crystal	symmetry	case	method	remark	top zone-centre optical mode [cm⁻¹]
Ga3Sb4BN8	P3m1, #156	-	PET-OMat-S (machine-learned potential)	without LO-TO splitting	936
InSb4Al2N7	R3m, #160	-	PET-OMAD-S (machine-learned potential)	without LO-TO splitting	689
SrSnF6	R-3m, #166	-	PBEsol	without LO-TO splitting	579
C6H3F3	C2/c, #15	at 4.5 GPa	r2SCAN+D3(BJ)	without LO-TO splitting	3301
NaHgS	C2/m	-	PET-MAD-S 1.6 (machine-learned potential)	without LO-TO splitting	342
Hf2ReRh	P4/mmm, #123	-	PET-OMat-S (machine-learned potential)	without LO-TO splitting	189
ZrZn2Sb	I-4m2, #119	-	PBEsol	without LO-TO splitting	207
Ti3TaAl2C2	P-3m1, #164	-	PET-MAD-S 1.6 (machine-learned potential)	without LO-TO splitting	628